rhombohedral iron carbide (Fe$_3$C) in R$\bar{3}$c, rhombohedral was studied in DFT (PBEsol), where its density of states within about 0.4 eV of the Fermi energy equals 0.904 states/eV per atom, its spin polarization P close to the Fermi level equals -34.28 % and its maximum atom-resolved spin moment equals 1.780 Bohr magnetons.
Within DFT-LDA, Pb3SnS4 in P21/m (remark: doubtful: it includes the strain energy of another functional's geometry) is found to have a ΔH$_f$ of -0.58 eV/atom.
The point defect Al$_{\mathrm{Ge}}$ in tetragonal Li$_2$MgGeS$_4$ in I$\bar{4}$, tetragonal (substitution level 1/5) was studied in r2SCANh, where its calculated largest eigenvalue gap in the neighborhood of the Fermi level equals 3.726 eV, its calculated energy of the lowest unoccupied state relative to the highest occupied state equals 0.000 eV, its M$_{tot}$ per cell equals 1 Bohr magnetons and its maximum atom-resolved spin moment equals 0.122 Bohr magnetons.
Within r2SCAN+rVV10, the (100) surface of epsilon-HFeO2 in Pmn21 (8.3 Å film) is found to have a CBM depth below vacuum of 5.29 eV.
tetragonal ScRu$_2$Ga$_2$ in P4/mbm, tetragonal was studied in MACE-MPA-0 (machine-learned potential) (remark: doubtful: the cell is unstable against strain in DFT), where its arithmetic mean of the Voigt and Reuss shear moduli equals 66.80 GPa, its Hill-averaged Young's modulus equals 176.7 GPa, its C$_{11}$ equals 213.9 GPa, its C$_{12}$ equals 135.2 GPa, its C$_{13}$ equals 122.9 GPa and its C$_{33}$ equals 320.0 GPa.
Within DFT (PBEsol), AuAl8 in I4/mmm is found to have a volume of 16.1 Å3/atom.
Within r2SCAN+rVV10, orthorhombic GST124 (GeSb$_2$Te$_4$) in Pbam, orthorhombic is found to have a unit-cell parameter a of 8.024 angstrom, a cell length b of 14.02 angstrom and a lattice constant c of 4.161 angstrom.
Within PET-OMat-S (machine-learned potential), hexagonal TaNb$_4$V$_2$N$_7$ in P$\bar{6}$m2, hexagonal is found to have an arithmetic mean of the Voigt and Reuss shear moduli of 204.9 GPa, a Hill-averaged Young's modulus of 505.7 GPa, a C$_{11}$ of 583.6 GPa, a C$_{12}$ of 170.5 GPa, a C$_{13}$ of 156.8 GPa and a C$_{33}$ of 725.9 GPa.